1. ScAsS (100) surface in P4/nmm, #129, 9.1-Å-thick slab: DFT-LDA work function 5.2 eV